Simulation summary

* Y₂Ir₃Al(101̄1) slab (space group R3̄m, No. 166), top layer half a plane of Ir, then Y: r²SCAN surface energy 1.90 J/m²
* Ag6CrSiO8 (space group I41/amd), (112) surface, ending in Ag over AgO2: r²SCAN surface energy 0.52 J/m²
* BaMoO3(SeO3) (space group P21/c), (11-1) surface, ending in O over BaOSe and O: r²SCAN surface energy 0.35 J/m²
* Sc₃P(001) slab (space group Pnma, No. 62), top layer 3 Sc, then P: r²SCAN surface energy 1.59 J/m²